{"formula": "amorphous InGaZnO4 (cooled at 3 K/ps)", "case": "Zn atom (bonded to 5 O; 3.60 Å from the defect) at interstitial H (charge -1; as H on metal; nearest metals Zn at 1.8 Å, In at 2.0 Å, In at 2.4 Å, Ga at 2.7 Å and Ga at 2.7 Å)", "xc": "HSE06 on r²SCAN geometries", "remark": "such values missed their lab check; a learned potential made the glass; usually not the lowest form at this charge", "C_Q(⁶⁷Zn) [MHz]": -17.5}